Simulation summary

HSE06 on r2SCAN geometries gives a Ga atom (bonded to 4 O; 2.77 Å from the defect) at an O vacancy (charge +2; the missing O was bonded to 1 In and 2 Ga; nearest metals In at 2.1 Å, Ga at 2.6 Å, Ga at 2.7 Å, Ga at 2.8 Å and Zn at 3.0 Å) in InGaZnO4 (amorphous) (remark: such values missed their lab check; a learned potential made the glass; includes a lasting rearrangement of the glass) a ⁷¹Ga C_Q of 27.8 MHz.